DFT results

With r2SCAN+U, we obtain for TlCoF₃ (Pm3̄m) a bulk over shear modulus of 2.42, a longitudinal sound speed of 4.19 km/s, a transverse sound speed of 2.16 km/s, a mean sound speed of 2.42 km/s, a Debye temperature of 298 K and a minimum lattice thermal conductivity of 0.81 W/(m K).